Calculated properties

HSE06 gives a Si vacancy plus 2 H atoms near the interface of Si4O5N2 on an Si(001) substrate (d_int = 3.4 Å (in Si, from interface #1)) (remark: one site in one model; a nearby site is lower; a lower state of another sort isn't counted; a broken-symmetry spin state; not checked against measurements) a binding energy against dissociation into 2 free H atoms (positive = bound), with charge 0 conserved of 6.50 eV and an Eb relative to 2 isolated H atoms (Eb > 0 if bound), EF at midgap of Si of 6.50 eV.

HISS gives an O vacancy with added 2 H near the interface of SiO2 on the polar faces of 4H-SiC (in a-SiO2 2.6 Å from interface 1, the Si-face 4H-SiC(0001)/a-SiO2 interface) (remark: one site in one model; includes a wider rearrangement of the stack; its rebonding leaves an atom further out short of a bond; not checked against measurements) a binding energy against dissociation into 2 free H atoms (positive = bound), with charge +2 conserved of 5.69 eV and a binding energy (positive if bound) relative to 2 free H atoms (Fermi level at the VBM of 4H-SiC) of 5.69 eV.

HISS predicts that a Si vacancy plus 2 H atoms near the interface of Si3N4 on an Si(001) substrate (d_int = 1.2 Å (in Si, from interface #1)) (remark: one site in one model; includes a wider rearrangement of the stack; its rebonding leaves an atom further out short of a bond; not checked against measurements) has a binding energy against dissociation into 2 free H atoms (positive = bound), with charge 0 conserved of 6.74 eV and a binding energy relative to 2 free H atoms (positive if bound), Fermi level at the VBM of Si of 6.74 eV.